Compound; System; Method; Remark; Result
formation of 2 OH* from H₂O₂* on Mo(110) with acac preadsorbed at an areal density of 2.3 nm⁻²; 1.75 nm² cell, acac: acetylacetonate; RPBE//rev-vdW-DF2; "the layer has a lower arrangement that the search missed; no saddle, as the path falls straight to the products; a reactant or product has no intact minimum"; E_max of the proposed path vs. gas-phase reactant -0.13 eV
Y₃Al₅O₁₂ garnet; Re substitutional on Al (ReAl), 16a site, CN = 6 (O), d_avg = 1.92 Å; G0W0@r²SCAN + r²SCAN relaxation energies; "spin-orbit coupling matters here, and is left out; less sure for a partly filled d or f shell; an unsure finite-size correction; the carriers may be the host's own; a charge may not be stable; the host's gap may be too narrow; not converged with the cell's size; not checked against measurements"; E(4+/3+) - E_VBM 0.84 eV
α-Al₂O₃; Ag substitutional on Al (AgAl), charge +1, spin 1/2, about C1 symmetry, nucleus: Ag with 6 O at 1.96 to 2.12 Å, part of the defect and with the most spin; hybrid DFT (HSE06); "transition-metal guests' couplings missed their lab check; the orbital term is left out, and may be large"; (A∥ − A_iso)/2 for ¹⁰⁷Ag -25.0 MHz
In-Ga-Zn oxide (amorphous, 3:1:1 metal atomic ratio); "O atom (bonded to 3 In and 1 Zn; 2.74 Å from the defect) at an O vacancy (charge 0; the missing O was bonded to 2 In and 1 Ga; nearest metals In at 1.6 Å, Ga at 1.7 Å, In at 2.2 Å, In at 3.1 Å and Zn at 3.5 Å)"; LAK on r²SCAN geometries; "such values missed their lab check; a learned potential made the glass"; ¹⁷O quadrupole coupling constant (C_Q) 3.56 MHz
single W adatom on bare CoSi2(111), ending in a Si-Co-Si trilayer; -; r²SCAN+rVV10; this method missed its lab check on metal adatoms; Ead, free-atom reference (negative for exothermic adsorption) -7.735 eV
glassy ZrF₄; reaction ZrH4* → Zr vacancy + ZrH4(g) at a top Zr atom (originally bonded to 6 F), cell area 1.39 nm²; RPBE//r²SCAN+rVV10; "not checked against measurements; one site of one small amorphous model"; desorption energy (E_des) of the etch product 2.94 eV
O2 adsorbed on Rh(211) precovered with 5.6 Cl per nm²; 1.07 nm² cell; optB88-vdW//rev-vdW-DF2; "the same calculation in rev-vdW-DF2 missed its lab check on clean surfaces; an adsorbed state may be short-lived"; adsorbate binding energy (negative = attractive) -1.08 eV
adsorbate-free monoclinic HfO₂(1̄11); reaction WCl5 → WCl4* + Cl* (dissociative adsorption), surface supercell of 1.31 nm²; ωB97M-V//r²SCAN+rVV10; r2SCAN+rVV10 missed its lab check on barriers; "energy barrier measured from the adsorbed state 0.45 eV; apparent activation energy (TS relative to the separated reactants) -3.54 eV; energy barrier of the reverse step 0.63 eV"